Calculated properties

## Na₂InBiBr₆ (space group R3)
DFT-HSE06 results
calculated direct band gap: 3.107 eV
directionally averaged hole effective mass (harmonic mean): 0.709 mₑ

## C6H8N10O10 (space group P-1), +1% biaxial strain in the (001) plane, other dimensions held
DD-PBE0 results
calculated direct band gap: 5.183 eV